At the PBEsol level, the (10-10) surface of Pd6SnTe2 (space group P-62m) (12.9 Å film) shows a mean NN distance of 2.655 Å, a film thickness measured between the outermost atomic centers of 10.88 Å and a min. internuclear distance of 2.584 Å.
According to r2SCAN, the (001) surface plane of Ag$_2$CuIn$_4$ (space group C2/m) (d$_{slab}$ = 10.8 Å) has a mean NN distance of 2.678 Å, a film thickness measured between the outermost atomic centers of 8.680 Å and a min. internuclear distance of 2.662 Å.
According to r2SCAN, the (010) surface plane of Pd$_2$Sr$_2$Zn$_3$ (space group C2/m) (d$_{slab}$ = 10.3 Å) has a mean NN distance of 2.682 Å, a film thickness measured between the outermost atomic centers of 8.596 Å and a min. internuclear distance of 2.510 Å.
According to r2SCAN, the (11-20) surface of In2Ga2AsSb3 (space group P3m1) (4.4 Å film) has a mean NN distance of 2.598 Å, a film thickness measured between the outermost atomic centers of 3.156 Å and a min. internuclear distance of 2.400 Å.
According to r2SCAN, the (10$\bar{1}$0) surface plane of BaCu$_2$In (space group P6$_3$/mmc) (d$_{slab}$ = 11.7 Å) has a mean NN distance of 2.693 Å, a film thickness measured between the outermost atomic centers of 10.54 Å and a min. internuclear distance of 2.454 Å.
At the r2SCAN level, the (11$\bar{2}$0) surface plane of NaRhSe$_2$ (space group R$\bar{3}$m) (d$_{slab}$ = 3.8 Å) shows a mean NN distance of 2.538 Å, a film thickness measured between the outermost atomic centers of 2.380 Å and a min. internuclear distance of 2.404 Å.
According to r2SCAN, the (001) surface of RhSb (space group Pnma) (12.6 Å film) has a mean NN distance of 2.597 Å, a film thickness measured between the outermost atomic centers of 11.79 Å and a min. internuclear distance of 2.555 Å.
According to r2SCAN, the (110) surface plane of MoTa$_8$ (space group I4/mmm) (d$_{slab}$ = 13.9 Å) has a mean NN distance of 2.775 Å, a film thickness measured between the outermost atomic centers of 11.49 Å and a min. internuclear distance of 2.697 Å.
According to PBEsol, a (101) film of PtAl4Ge (about 14 Å thick (on the ordered crystal's own axes), with Ga for the outermost Al) has a mean NN distance of 2.525 Å, an out-of-plane distance between the outermost atoms of 11.97 Å and a nearest-neighbour distance from a substitution site to the rest of the slab of 2.467 Å.
At the r2SCAN level, the (110) surface of TaNbVW (space group F-43m) (11.2 Å film) shows a mean NN distance of 2.703 Å, a film thickness measured between the outermost atomic centers of 8.947 Å and a min. internuclear distance of 2.668 Å.
According to PBEsol, the (100) surface plane of AlGa$_4$In (space group C2/m) (d$_{slab}$ = 10.2 Å) has a mean NN distance of 2.723 Å, a film thickness measured between the outermost atomic centers of 8.824 Å and a min. internuclear distance of 2.563 Å.
At the r2SCAN level, the (100) surface plane of MnPt$_7$Si$_2$ (space group I4/mmm) (d$_{slab}$ = 5.9 Å) (remark: not the ground state) shows a mean NN distance of 2.474 Å, a film thickness measured between the outermost atomic centers of 4.021 Å and a min. internuclear distance of 2.373 Å.
According to r2SCAN, the (100) surface plane of AgLaNiSi$_2$ (space group P4/nmm) (d$_{slab}$ = 6.3 Å) has a mean NN distance of 2.507 Å, a film thickness measured between the outermost atomic centers of 4.219 Å and a min. internuclear distance of 2.258 Å.
According to r2SCAN, the (110) surface plane of Ba$_2$Hf$_3$O$_8$ (space group C2/m) (d$_{slab}$ = 17.1 Å) has a mean NN distance of 2.109 Å, a film thickness measured between the outermost atomic centers of 15.23 Å and a min. internuclear distance of 1.889 Å.
According to HSE06, the (11$\bar{2}$0) surface plane of AsOYZn (space group R$\bar{3}$m) (d$_{slab}$ = 9.8 Å) has a mean NN distance of 2.317 Å, a film thickness measured between the outermost atomic centers of 8.656 Å and a min. internuclear distance of 2.130 Å.
At the r2SCAN level, the (100) surface of Ag2Cu5 (space group I4/mmm) (4.1 Å film) shows a mean NN distance of 2.501 Å, a film thickness measured between the outermost atomic centers of 2.984 Å and a min. internuclear distance of 2.414 Å.
At the PBEsol level, a (001) film of Pd4Au5 (about 12 Å thick ({100} on the underlying cubic axes), with Ag for the outermost Au) shows a mean NN distance of 2.779 Å, an out-of-plane distance between the outermost atoms of 10.05 Å and a nearest-neighbour distance from a substitution site to the rest of the slab of 2.855 Å.
At the r2SCAN level, the (100) surface plane of GaIr$_2$SiY (space group P4/nmm) (d$_{slab}$ = 8.1 Å) shows a mean NN distance of 2.511 Å, a film thickness measured between the outermost atomic centers of 6.354 Å and a min. internuclear distance of 2.329 Å.
According to PBEsol, the (001) surface plane of PtPu$_2$ (space group Pnma) (d$_{slab}$ = 18.4 Å) has a mean NN distance of 2.878 Å, a film thickness measured between the outermost atomic centers of 16.81 Å and a min. internuclear distance of 2.782 Å.
At the PBEsol level, the (001) surface of AuIn8Bi2 (space group C2/m) (14.5 Å film) shows a mean NN distance of 2.940 Å, a film thickness measured between the outermost atomic centers of 12.52 Å and a min. internuclear distance of 2.764 Å.
According to PBEsol, the (001) surface of TiPdP (space group Pnma) (14.6 Å film) has a mean NN distance of 2.430 Å, a film thickness measured between the outermost atomic centers of 13.08 Å and a min. internuclear distance of 2.346 Å.
According to HSE06, the (010) surface plane of CdO$_3$Zn$_2$ (space group Cc) (d$_{slab}$ = 5.0 Å) has a mean NN distance of 1.930 Å, a film thickness measured between the outermost atomic centers of 3.273 Å and a min. internuclear distance of 1.859 Å.
At the PBEsol level, a (110) film of MoMnAs (about 8 Å thick (on the ordered crystal's own axes), with Cr for the outermost Mn) shows a mean NN distance of 2.373 Å, an out-of-plane distance between the outermost atoms of 6.042 Å and a nearest-neighbour distance from a substitution site to the rest of the slab of 2.415 Å.
At the HSE06 level, the (100) surface of AgTaO3 (space group P4/mbm) (11.0 Å film) shows a mean NN distance of 2.005 Å, a film thickness measured between the outermost atomic centers of 10.45 Å and a min. internuclear distance of 1.821 Å.